Computed values

## a free-standing (110) film of 3 cation layers cut from monoclinic (P21/c) Hf0.5Zr0.5O2, Hf and Zr in alternate planes, bare
PBEsol on r²SCAN+rVV10 geometries results
remark: not checked against measurements; it may have no barrier to the lower form; only metastable
surface energy (mean of both faces): 1.80 J/m^2
ΔE_tot w.r.t. the bulk P21/c phase: 1430.7 meV per cation
magnitude of the vacuum-level step across the film: 0.03 eV

## a free-standing (001) film of 3 cation layers cut from monoclinic (P21/c) ZrO2, bare
HSE06 on r²SCAN+rVV10 geometries results
remark: not checked against measurements; it may have no barrier to the lower form; only metastable
surface energy (mean of both faces): 1.68 J/m^2
ΔE_tot w.r.t. the bulk P21/c phase: 936.5 meV per cation
magnitude of the vacuum-level step across the film: 0.21 eV

## free-standing (001) slab of polar orthorhombic (Pca21) HfO2 with 3 cation layers, polar axis c, with 1 × (F⁻ added on the positive face and O replaced by F on the negative face) per 26 Å² cell
r²SCAN+rVV10 results
remark: not checked against measurements
surface energy (mean of both faces, relative to the crystal and free HF and H2O at 0 K): 1.35 J/m^2
excess energy over the bulk monoclinic (P21/c) polymorph and free HF and H2O molecules at 0 K: 783.1 meV per cation
energy of the uncleaved crystal above the bulk monoclinic phase (space group P21/c): 44.8 meV per cation
reaction energy ΔEr of the bare film with HF, releasing H2O, per pair of charges placed on the faces (negative if exothermic): -4.381 eV
vacuum level difference between the polar faces (positive minus negative): -1.37 eV
ionisation energy change ΔIE from the bare film (bulk band-edge reference, two-face average): -0.08 eV